According to r2SCAN on r2SCAN+rVV10 geometries, a wurtzite AlN (10-10) slab model (space group P63mc, 6 cation layers, no substrate) ((2×1) surface cell of 31 Å², 3 HF adsorbed per side) (remark: not checked against measurements) has a surface energy per unit area (mean of both faces, relative to the crystal and free HF at 0 K) of -1.6 J/m^2, an energy relative to bulk wurtzite (P63mc) and isolated HF at 0 K of -254.5 meV per cation and a ΔE_ads per HF vs. the bare slab (exothermic if negative) of -2.588 eV.
According to r2SCAN molecular dynamics, the recoil ejection of SiCl from the surface of Si(111) with a monolayer of Cl in on-top sites (one per top-layer Si) (kick 50° from the outward normal at a random open azimuth to the group SiCl as a whole, which has 3 Si-Si bonds to the surface and whose Si lies 2.06 Å below the highest atom, 1.15 nm² cell at 0 K, one trajectory after a recoil of 8.811 eV) has a spin magnetic moment within the atom-centered spheres of the SiCl at 17.11 fs into the trajectory of 0.00 μ_B, a spin magnetic moment within the atom-centered spheres of the SiCl at 34.51 fs into the trajectory of 0.00 μ_B, a spin magnetic moment within the atom-centered spheres of the SiCl at 60.19 fs into the trajectory of 0.00 μ_B, a spin magnetic moment within the atom-centered spheres of the SiCl at 85.96 fs into the trajectory of 0.00 μ_B, a spin magnetic moment within the atom-centered spheres of the SiCl at 114.43 fs into the trajectory of 0.00 μ_B and a spin magnetic moment within the atom-centered spheres of the SiCl at 142.21 fs into the trajectory of 0.00 μ_B.
At the r2SCAN+rVV10 level, an inhibitor layer of trimethoxy(propyl)silane (bound by Si(nPr)(OMe)3 → SiC5H13O2* + CH3O*) on clean (100)-oriented TiN surface (1.78 nm² surface unit cell, packing density 0.6 molecules/nm²) (remark: its electronic state is in doubt) shows an average Si-N bond length to the surface of 1.69 Å, an average O-Ti bond length to the surface of 2.26 Å, a mean Bader charge summed over the atoms of a molecule's largest adsorbed fragment of 0.72 e and a change in surface dipole moment per simulation cell from the uninhibited surface (positive when its positive end faces outward) of 0.39 e Å.
According to r2SCAN+rVV10, wurtzite-type GaN with Sc substituting 25% of the cations in c-axis-oriented columns (fully relaxed Ga36Sc12N48 supercell, single-domain) has an e33 (clamped-ion) of -0.87 C m⁻², an internal-strain contribution to the piezoelectric constant e33 of 2.26 C m⁻² and an elastic stiffness coefficient C33, clamped-ion contribution of 384 GPa.